* NbTa₂Hf₃C₆ (space group P3̄m1), Sc at the Hf position (site 2 of 2), 1 of 9 replaced: HSE density of states within about 0.4 eV of the Fermi energy 0.222 states/eV per atom